* Rb2CrCl4 in Cmce, bands: r2scan, kelvin: 600: r²SCAN+DMFT on the frontier bands at 600 K instantaneous on-site magnetic moment along a single axis from dynamical mean-field theory applied to the frontier bands 3.99 μ_B